First-principles data

* orthorhombic Pt2PdCoO6 in Cmmm: r2SCAN+U pressure derivative of the band gap 14.5 meV/GPa, computed V(dE_g/dV) -3.15 eV, computed volume deformation potential of the minimum direct band gap -3.15 eV, volume scaling exponent of the magnetic moment 0.00, B 217 GPa
* monoclinic K2Cd(SeCN)4·2H2O in C2/c: r2SCAN+rVV10 pressure derivative of the band gap -86.6 meV/GPa, computed V(dE_g/dV) 1.24 eV, computed volume deformation potential of the minimum direct band gap 1.21 eV, B 14.3 GPa
* tetragonal HfPtMnO6 in P42nm: r2SCAN+U pressure derivative of the band gap 22.2 meV/GPa, computed V(dE_g/dV) -5.24 eV, computed volume deformation potential of the minimum direct band gap -5.24 eV, volume scaling exponent of the magnetic moment 0.71, B 236 GPa
* orthorhombic Mo3Lu2O12 in Pbcn: r²SCAN pressure derivative of the band gap 47.8 meV/GPa, computed V(dE_g/dV) -1.39 eV, computed volume deformation potential of the minimum direct band gap -1.02 eV, B 29.1 GPa